{"compound": "TaMoFe4", "space_group": "P-3m1, No. 164", "system": "under biaxial strain of +1.2% in the (0001) plane", "method": "EAM (force field)", "energy difference ΔE with respect to the unstrained lattice [meV per atom]": 4.130, "mean biaxial stress (tension positive) [GPa]": 4.171}
{"compound": "ordered Mg0.375Hg0.125Zn0.5Se", "space_group": "P3m1, No. 156", "system": "under biaxial strain of -1% in the (0001) plane", "method": "DFT-PBEsol", "energy difference ΔE with respect to the unstrained lattice [meV per atom]": 1.627, "mean biaxial stress (tension positive) [GPa]": -0.993}
{"compound": "Ca2PbCl6", "space_group": "P-31m, No. 162", "system": "under biaxial strain of +1.5% in the (0001) plane", "method": "r2SCAN+D3(BJ)", "energy difference ΔE with respect to the unstrained lattice [meV per atom]": 1.781, "mean biaxial stress (tension positive) [GPa]": 0.755}
{"compound": "RhCo6Pt", "space_group": "P4/mmm", "system": "-1.5% biaxial strain in the (100) plane", "method": "MACE-MPA-0 (machine-learned potential)", "energy difference ΔE with respect to the unstrained lattice [meV per atom]": 5.827, "mean biaxial stress (tension positive) [GPa]": -5.256}
{"compound": "rock-salt tin monotelluride", "system": "uniaxial strain ε = +1.5% along [111]", "method": "DFT-PBEsol", "energy difference ΔE with respect to the unstrained lattice [meV per atom]": 0.854, "uniaxial stress (tension positive) [GPa]": 0.627}
{"compound": "ordered Cd0.5Hg0.25Zn0.25Te", "space_group": "Cm, No. 8", "system": "[001], [010] shear strain component = +4.5%", "method": "DFT-PBEsol", "energy difference ΔE with respect to the unstrained lattice [meV per atom]": 3.692, "tangential stress [GPa]": 0.806}
{"compound": "LaScO2Se", "space_group": "Cmcm, No. 63", "system": "uniaxial strain ε = +3.6% along [100]", "method": "DFT-PBEsol", "energy difference ΔE with respect to the unstrained lattice [meV per atom]": 9.590, "uniaxial stress (tension positive) [GPa]": 4.987}
{"compound": "zinc(II) sulfide", "space_group": "P63mc, No. 186", "system": "uniaxial strain ε = +0.75% along [1-100]", "method": "PET-MAD-S 1.6 (machine-learned potential)", "energy difference ΔE with respect to the unstrained lattice [meV per atom]": 0.315, "uniaxial stress (tension positive) [GPa]": 0.722}
{"compound": "CaMgCo4", "space_group": "F-43m", "system": "-0.75% uniaxial strain along [001]", "method": "DFT-PBEsol", "energy difference ΔE with respect to the unstrained lattice [meV per atom]": 0.278, "uniaxial stress (tension positive) [GPa]": -0.740}
{"compound": "ordered Hf0.5Ti0.5GeO4", "space_group": "Imm2, No. 44", "system": "under biaxial strain of +0.75% in the (001) plane", "method": "DFT-PBEsol", "energy difference ΔE with respect to the unstrained lattice [meV per atom]": 1.120, "mean biaxial stress (tension positive) [GPa]": 2.597}
{"compound": "Pt4Ag2InGa", "space_group": "P4/mmm", "system": "-1% biaxial strain in the (001) plane", "method": "PET-MAD-S 1.6 (machine-learned potential)", "energy difference ΔE with respect to the unstrained lattice [meV per atom]": 1.859, "mean biaxial stress (tension positive) [GPa]": -1.889}
{"compound": "indium monobismuthide", "space_group": "P-6m2, No. 187", "system": "+2% axial strain along [0001] at fixed cross-section", "method": "PET-OMAD-S (machine-learned potential)", "remark": "doubtful: it relaxed to a cell whose proportions differ from the given one's by over 8%", "energy difference ΔE with respect to the unstrained lattice [meV per atom]": 2.131, "uniaxial stress (tension positive) [GPa]": 1.179}
{"compound": "CdZrN2", "space_group": "I41/amd, No. 141", "system": "uniaxial strain ε = +1% along [001]", "method": "DFT (r2SCAN)", "energy difference ΔE with respect to the unstrained lattice [meV per atom]": 0.410, "uniaxial stress (tension positive) [GPa]": 1.154}
{"compound": "ordered MoSSe0.5Te0.5", "system": "ultrathin sheet, under an in-plane biaxial strain of +0.8%", "method": "Stillinger-Weber (force field)", "energy difference ΔE with respect to the unstrained lattice [meV per atom]": 1.442, "mean normal membrane stress (tension positive) [N/m]": 0.913}
{"compound": "Te", "space_group": "P3121", "system": "+3.6% shear strain between [11-20] and [1-100]", "method": "DFT-PBEsol", "energy difference ΔE with respect to the unstrained lattice [meV per atom]": 2.635, "tangential stress [GPa]": 0.730}
{"compound": "La2TaNbO8", "space_group": "C2", "system": "-2.25% biaxial strain in the (100) plane, other dimensions held", "method": "DFT-PBEsol", "energy difference ΔE with respect to the unstrained lattice [meV per atom]": 14.11, "mean biaxial stress (tension positive) [GPa]": -7.792}
{"compound": "KIn2TiCl6", "space_group": "R3, No. 146", "system": "uniaxial strain ε = -3% along [1-100]", "method": "PET-OMat-S (machine-learned potential)", "energy difference ΔE with respect to the unstrained lattice [meV per atom]": 0.516, "uniaxial stress (tension positive) [GPa]": -0.193}
{"compound": "B2 W0.5Mo0.5", "system": "(001) plane strained biaxially by +2%, remaining dimensions unchanged", "method": "EAM (force field)", "energy difference ΔE with respect to the unstrained lattice [meV per atom]": 27.19, "mean biaxial stress (tension positive) [GPa]": 13.33}
{"compound": "BaBi2HfO6", "space_group": "R3, No. 146", "system": "[0001], [1-100] shear strain component = +2.25%", "method": "DFT (r2SCAN)", "energy difference ΔE with respect to the unstrained lattice [meV per atom]": 0.517, "tangential stress [GPa]": 0.455}
{"compound": "ordered In0.5Ga0.5As0.25Sb0.75", "space_group": "R-3m, No. 166", "system": "uniaxial strain ε = -2.25% along [0001]", "method": "DFT-PBEsol", "energy difference ΔE with respect to the unstrained lattice [meV per atom]": 1.031, "uniaxial stress (tension positive) [GPa]": -0.535}
{"compound": "ordered LaP0.8Sb0.2", "space_group": "C2/m, No. 12", "system": "under biaxial strain of +1% in the (001) plane", "method": "DFT-PBEsol", "energy difference ΔE with respect to the unstrained lattice [meV per atom]": 2.282, "mean biaxial stress (tension positive) [GPa]": 1.351}
{"compound": "TiSi2-type RuAl2", "system": "+3.6% axial strain along [010] at fixed cross-section", "method": "DFT (r2SCAN)", "energy difference ΔE with respect to the unstrained lattice [meV per atom]": 17.31, "uniaxial stress (tension positive) [GPa]": 10.61}
{"compound": "Ni2AuSn4", "space_group": "R-3m", "system": "+3.6% biaxial strain in the (11-20) plane, other dimensions held", "method": "PET-MAD-S 1.6 (machine-learned potential)", "energy difference ΔE with respect to the unstrained lattice [meV per atom]": 29.39, "mean biaxial stress (tension positive) [GPa]": 6.032}
{"compound": "strontium orthovanadate", "space_group": "R-3m, No. 166", "system": "under biaxial strain of +1.5% in the (0001) plane", "method": "CHGNet 0.3.0 (machine-learned potential)", "energy difference ΔE with respect to the unstrained lattice [meV per atom]": 1.707, "mean biaxial stress (tension positive) [GPa]": 1.203}
{"compound": "HT-TiPtGe", "space_group": "Pnma", "system": "+1.5% shear strain between [001] and [100]", "method": "DFT (r2SCAN)", "energy difference ΔE with respect to the unstrained lattice [meV per atom]": 0.976, "tangential stress [GPa]": 1.339}
{"compound": "Ga2Al2NP3", "space_group": "P3m1, No. 156", "system": "uniaxial strain ε = +1.5% along [0001]", "method": "GFN1-xTB (tight binding)", "energy difference ΔE with respect to the unstrained lattice [meV per atom]": 1.709, "uniaxial stress (tension positive) [GPa]": 1.827}
{"compound": "AlGa4NP4", "space_group": "R3m", "system": "-3% biaxial strain in the (0001) plane", "method": "DFT-PBEsol", "energy difference ΔE with respect to the unstrained lattice [meV per atom]": 22.60, "mean biaxial stress (tension positive) [GPa]": -6.904}
{"compound": "In4Ga3AlAs8", "space_group": "P-4m2", "system": "-1.5% uniaxial strain along [110]", "method": "DFT-PBEsol", "energy difference ΔE with respect to the unstrained lattice [meV per atom]": 1.074, "uniaxial stress (tension positive) [GPa]": -0.850}
{"compound": "A-type gadolinium(III) oxide", "system": "under biaxial strain of +1.5% in the (10-10) plane", "method": "rigid-ion Morse (force field)", "energy difference ΔE with respect to the unstrained lattice [meV per atom]": -0.807, "mean biaxial stress (tension positive) [GPa]": -0.423}
{"compound": "AuIn2", "space_group": "Fm-3m, No. 225", "system": "(110) plane strained biaxially by +3%, remaining dimensions unchanged", "method": "DFT-PBEsol", "remark": "doubtful", "energy difference ΔE with respect to the unstrained lattice [meV per atom]": 17.92}
{"compound": "Ca8Co", "space_group": "Fm-3m", "system": "-0.75% uniaxial strain along [110]", "method": "PET-OMAD-S (machine-learned potential)", "energy difference ΔE with respect to the unstrained lattice [meV per atom]": 0.197, "uniaxial stress (tension positive) [GPa]": -0.230}
{"compound": "BaBi2Al2O7", "space_group": "R32", "system": "-2% uniaxial strain along [0001]", "method": "DFT (r2SCAN)", "energy difference ΔE with respect to the unstrained lattice [meV per atom]": 1.885, "uniaxial stress (tension positive) [GPa]": -1.489}